Calculations on the (Ti$_\text{Zr}$ + F$_\text{O}$) complex in monoclinic ZrO$_2$ (in its lowest form at each charge) with HSE06 (remark: the supercell may bias an open shell's anisotropy; not checked against measurements) yield a lowest principal value of the elastic dipole tensor for q = -1, E$_F$ = E$_{VBM}$ (positive = expansive) of -2.8 eV, a middle eigenvalue of the elastic dipole tensor, charge state -1, E$_F$ at the valence band maximum (positive for lattice expansion) of -0.5 eV and a P$_{max}$(q = -1, E$_F$ = E$_{VBM}$), largest eigenvalue of the elastic dipole tensor (positive = expansion) of 4.2 eV.
With r2SCAN, we obtain for the Ru$_\text{i}$ defect in cubic Y$_2$O$_3$ (in the lowest form on its migration path) (remark: the supercell may bias an open shell's anisotropy; not checked against measurements) a lowest principal value of the elastic dipole tensor for q = +1, E$_F$ = E$_{VBM}$ (positive = expansive) of 1.8 eV, a middle eigenvalue of the elastic dipole tensor, charge state +1, E$_F$ at the valence band maximum (positive for lattice expansion) of 7.6 eV and a P$_{max}$(q = +1, E$_F$ = E$_{VBM}$), largest eigenvalue of the elastic dipole tensor (positive = expansion) of 12.8 eV.